We ran optB88-vdW//rev-vdW-DF2 on the reaction Ru(cymene)(chd)* → Ru(cyclo[CH2CHCHCHCHCH])(cymene)* + H* on Ru(0001) precovered with 7.5 O per nm² (1.59 nm² cell, chd: 1,3-cyclohexadiene, cymene: p-cymene) (remark: the same calculation in rev-vdW-DF2 missed its lab check on clean surfaces' barriers; any barrier to entering the layer is left out) and found that its apparent activation energy relative to the gas-phase reactant is -0.85 eV. We ran RPBE//rev-vdW-DF2 on the reaction Ni(CH2CHCH2)2* → Ni(CH2CHCH2)(CH2CHCH)* + H* on Si-terminated NiSi2(111) precovered with 7.8 Cl per nm² (1.15 nm² cell) (remark: the surface itself rearranges; the layer rearranges into a higher form than its reference, and a lower one may exist) and found that its apparent activation energy relative to the gas-phase reactant is 3.38 eV. When the reaction NiCp(NO)* → Ni(cyclo[CCHCHCHCH])(NO)* + H* on Al/Ni-terminated NiAl(110) precovered with 22.4 Ni per nm² (0.94 nm² cell) is calculated with optB88-vdW//rev-vdW-DF2 (remark: the same calculation in rev-vdW-DF2 missed its lab check on clean surfaces' barriers; the surface itself rearranges; the layer rearranges into a higher form than its reference, and a lower one may exist), the apparent activation energy relative to the gas-phase reactant is -2.85 eV. When the reaction Ni(dmap)2* → Ni(CH3N(CH3)CH2C(CH3)O)(dmap)* + H* on Ni/Si-terminated NiSi(111) precovered with 2.6 N(CH3)2 per nm² (1.54 nm² cell, dmap: 1-dimethylamino-2-propoxide) is calculated with RPBE//rev-vdW-DF2 (remark: the layer rearranges into a higher form than its reference, and a lower one may exist; a lower path, on which other bonds change too, may exist; any barrier to entering the layer is left out), the apparent activation energy relative to the gas-phase reactant is 2.94 eV. We ran RPBE//rev-vdW-DF2 on the reaction Rh(CH2CHCHCH2)(Cp)* → Rh(CH2CHCCH2)(Cp)* + H* on Rh(111) precovered with 10.2 O per nm² (surface cell area 1.57 nm²) (remark: any barrier to entering the layer is left out) and found that its apparent activation energy relative to the gas-phase reactant is 1.38 eV. We ran r2SCAN+rVV10//rev-vdW-DF2 on the reaction Ir(cod)(Cp)* → Ir(cod)* + (Cp)* on Ir(111) precovered with 5.6 CO per nm² (1.61 nm² cell, cod: 1,5-cyclooctadiene) (remark: the same calculation in rev-vdW-DF2 missed its lab check on clean surfaces' barriers; the path may rise further; any barrier to entering the layer is left out; only an estimate, as no saddle converged) and found that its apparent activation energy relative to the gas-phase reactant is -0.97 eV. When the reaction MoO2I2* → MoOI2* + O* on Mo(110) precovered with 10.7 H per nm² (1.12 nm² cell) is calculated with optB88-vdW//rev-vdW-DF2 (remark: the same calculation in rev-vdW-DF2 missed its lab check on clean surfaces' barriers), the apparent activation energy relative to the gas-phase reactant is -4.25 eV and the transition-state destabilisation relative to the clean surface, both energies referenced to the gas (positive = less stable) is 1.50 eV. When the reaction Cu(iPr-amd)* → Cu(CH3CH(CH2)NC(CH3)NCH(CH3)CH3)* + H* on Al-terminated θ-CuAl2(001) precovered with 2.7 CH3CH(CH2)CH3 per nm² (1.83 nm² cell, iPr-amd: N,N'-diisopropylacetamidinate) is calculated with r2SCAN+rVV10//rev-vdW-DF2 (remark: the same calculation in rev-vdW-DF2 missed its lab check on clean surfaces' barriers; the surface itself rearranges; counts from the reactant's rearranged layer; the search may have missed a lower arrangement of the layer), the apparent activation energy relative to the gas-phase reactant is -3.07 eV and the transition-state destabilisation relative to the clean surface, both energies referenced to the gas (positive = less stable) is 0.14 eV. We ran optB88-vdW//rev-vdW-DF2 on H transfer to the surface (AlH(CH3)2* → Al(CH3)2* + H*) on the Al-terminated RuAl(100) slab with a preadsorbed Ru layer of 22.3 atoms nm⁻² (surface cell area 1.07 nm²) (remark: the same calculation in rev-vdW-DF2 missed its lab check on clean surfaces' barriers; the layer has a lower arrangement that the search missed; the program warned about an electronic state; the layer is metastable; the top lies below the separated reactants or products) and found that its apparent activation energy relative to the gas-phase reactant is -4.05 eV and its transition-state destabilisation relative to the clean surface, both energies referenced to the gas (positive = less stable) is -3.12 eV. When the reaction RhF6* → RhF5* + F* on Si-terminated MnP-type RhSi(011) (axes b < a < c) precovered with 7.6 CH3 per nm² (surface cell area 1.58 nm²) is calculated with optB88-vdW//rev-vdW-DF2 (remark: the same calculation in rev-vdW-DF2 missed its lab check on clean surfaces' barriers; the layer rearranges into a higher form than its reference, and a lower one may exist; the search may have missed a lower arrangement of the layer; any barrier to entering the layer is left out), the apparent activation energy relative to the gas-phase reactant is -4.70 eV. When the reaction CoCp2* → Co(cyclo[CCHCHCHCH])(Cp)* + H* on Co/Si-terminated CoSi(100) precovered with 1.9 (Cp) per nm² (surface cell area 1.56 nm²) is calculated with RPBE//rev-vdW-DF2 (remark: any barrier to entering the layer is left out), the apparent activation energy relative to the gas-phase reactant is 0.50 eV. When the elementary step Pt(CH3)2(CO)2* → Pt(CH2)(CH3)(CO)2* + H* on the I-precovered (5.7 per nm²) Si-terminated PtSi(011) surface, axes b < a < c (surface cell area 1.58 nm²) is calculated with RPBE//rev-vdW-DF2 (remark: the surface itself rearranges), the apparent activation energy relative to the gas-phase reactant is 3.94 eV.